Simulation summary

Compound, System, Theory, Remark, IR intensity per cell from the dynamic dipole normal to the surface [km/mol]
alpha-cristobalite SiO2 (101) surface carrying 4.9 × 10¹⁴ single silanols/cm², "band of the umbrella of CH3 bonded to Si (3 modes per cell) at the reacting site before the step O-SiMe3* + HfCl4 → O-HfCl3* + SiMe3Cl (earlier: SiMe3(NMe2) binds at O-H and loses NMe2 as HNMe2), 1.6 nm² cell", r2SCAN+rVV10, not checked against measurements, 19
bare Ir(111), "band of the C-C stretch of CH3 bonded to C (mixed with the antisymmetric deformation of CH3 bonded to C; one mode per cell) at the reacting site after the step Pt(MeCp)Me3 → Pt(MeCp)Me2* + Me*, 1.0 nm² cell", GGA-PBEsol, "not checked against measurements; other bonds also changed, which the equation doesn't show; the product may have lower forms", 5.4